## a-InGaZnO<sub>4</sub> cooled at a rate of 3 × 10¹² K/s, O atom (bonded to 1 Ga and 2 Zn; 2.78 Å from the defect) at an O vacancy (charge +2; the missing O was bonded to 1 Ga and 2 Zn; nearest metals Zn at 2.2 Å, Ga at 2.7 Å, Zn at 2.8 Å, Zn at 3.0 Å and Ga at 3.5 Å)
LAK on r²SCAN geometries results
remark: such values missed their lab check; a learned potential made the glass; includes a lasting rearrangement of the glass
¹⁷O quadrupole coupling constant (C_Q): 4.22 MHz

## amorphous In-Ga-Zn oxide (In:Ga:Zn = 4:1:1), O atom (bonded to 1 In and 2 Ga; 2.60 Å from the defect) at interstitial H (charge +1; as a hydroxyl; nearest metals Ga at 2.7 Å, Ga at 2.7 Å, In at 2.8 Å, In at 2.8 Å and In at 3.0 Å)
DFT-r2SCAN results
remark: such values missed their lab check; a learned potential made the glass
¹⁷O quadrupole coupling constant (C_Q): 5.76 MHz
quadrupole asymmetry parameter η: 0.64

## amorphous In-Ga oxide (In:Ga = 2:1), O atom (bonded to 4 In; 3.40 Å from the defect) at an O vacancy holding one H (charge +1; as H on metal; the missing O was bonded to 4 In; nearest metals In at 2.0 Å, In at 2.3 Å, In at 2.4 Å, In at 2.5 Å and In at 3.3 Å)
LAK on r²SCAN geometries results
remark: such values missed their lab check; a learned potential made the glass; includes a lasting rearrangement of the glass
¹⁷O quadrupole coupling constant (C_Q): 1.61 MHz

## a-Ga-Zn-O (cation ratio Ga:Zn = 1:1), O atom (bonded to 1 Ga and 3 Zn at 1.90 to 2.08 Å), melt-quench model no. 4, without defects
HSE06 on r²SCAN geometries results
remark: such values missed their lab check; a learned potential made the glass
¹⁷O quadrupole coupling constant (C_Q): 1.75 MHz

## a-In-Ga-O (cation ratio In:Ga = 3:1), O atom (bonded to 4 In at 2.16 to 2.32 Å), melt-quench model no. 6, without defects
DFT-r2SCAN results
remark: such values missed their lab check; a learned potential made the glass
¹⁷O quadrupole coupling constant (C_Q): 2.62 MHz
quadrupole asymmetry parameter η: 0.51

## a-In–Ga–Zn–O with cation ratio In:Ga:Zn = 2:3:1, O atom (bonded to 1 In and 2 Ga; 2.81 Å from the defect) at an O vacancy holding two H (charge 0; as two H on metals; the missing O was bonded to 1 In and 2 Ga; nearest metals Ga at 1.8 Å, In at 2.2 Å, Ga at 2.4 Å, Ga at 3.4 Å and Ga at 3.8 Å)
LAK on r²SCAN geometries results
remark: such values missed their lab check; a learned potential made the glass
¹⁷O quadrupole coupling constant (C_Q): 4.84 MHz

## amorphous Ga-Zn oxide (Ga:Zn = 2:1), O atom (bonded to 2 Ga and 1 Zn at 1.82 to 1.90 Å), defect-free, quenched sample 8
DFT-r2SCAN results
remark: such values missed their lab check; a learned potential made the glass
¹⁷O quadrupole coupling constant (C_Q): 5.52 MHz
quadrupole asymmetry parameter η: 0.31

## a-In-Zn-O (cation ratio In:Zn = 1:5), O atom (bonded to 4 Zn; 3.42 Å from the defect) at interstitial H (charge -1; as a hydroxyl; nearest metals Zn at 2.2 Å, Zn at 2.3 Å, Zn at 2.4 Å, Zn at 2.4 Å and Zn at 2.5 Å)
HSE06 on r²SCAN geometries results
remark: such values missed their lab check; a learned potential made the glass; metals trap two of the electrons, and in HSE06 such forms are almost never as stable as charge +1; includes a lasting rearrangement of the glass
¹⁷O quadrupole coupling constant (C_Q): 2.26 MHz

## a-Ga-Zn-O (cation ratio Ga:Zn = 1:5), O atom (bonded to 1 Ga and 3 Zn; 2.78 Å from the defect) (the higher in coupling of 2 such) at an O vacancy holding one H (charge -1; as H on metal; the missing O was bonded to 2 Ga and 1 Zn; nearest metals Ga at 1.6 Å, Zn at 2.0 Å, Ga at 2.9 Å, Zn at 3.0 Å and Zn at 3.3 Å)
LAK on r²SCAN geometries results
remark: such values missed their lab check; a learned potential made the glass; metals trap two of the electrons, and in HSE06 such forms are almost never as stable as charge +1
¹⁷O quadrupole coupling constant (C_Q): 2.70 MHz

## amorphous In-Zn oxide (In:Zn = 5:1), O atom (bonded to 3 In and 1 Zn; 2.69 Å from the defect) at two interstitial H from a split H2 (charge 0; as one H on metal and a hydroxyl; the metals nearest to either H are In at 1.8 Å, Zn at 2.3 Å, Zn at 2.4 Å, In at 2.8 Å and In at 2.8 Å)
HSE06 on r²SCAN geometries results
remark: such values missed their lab check; a learned potential made the glass; the sign means little, as η is near 1
¹⁷O quadrupole coupling constant (C_Q): -2.62 MHz

## a-In-Ga-O (cation ratio In:Ga = 1:2), O atom (bonded to 3 Ga; 3.52 Å from the defect) at an O vacancy holding two H (charge +2; as one H on metal and a hydroxyl; the missing O was bonded to 3 Ga; nearest metals Ga at 2.0 Å, Ga at 2.1 Å, Ga at 2.3 Å, Ga at 2.8 Å and Ga at 3.1 Å)
HSE06 on r²SCAN geometries results
remark: such values missed their lab check; a learned potential made the glass
¹⁷O quadrupole coupling constant (C_Q): 6.55 MHz

## a-In–Ga–Zn–O with cation ratio In:Ga:Zn = 1:4:1, O atom (bonded to 3 Ga; 2.43 Å from the defect) at an O vacancy holding one H (charge -1; as H on metal; the missing O was bonded to 3 Ga; nearest metals Ga at 1.6 Å, Ga at 1.7 Å, Ga at 2.1 Å, Ga at 3.4 Å and Ga at 3.5 Å)
HSE06 on r²SCAN geometries results
remark: such values missed their lab check; a learned potential made the glass; metals trap two of the electrons, and in HSE06 such forms are almost never as stable as charge +1
¹⁷O quadrupole coupling constant (C_Q): 6.09 MHz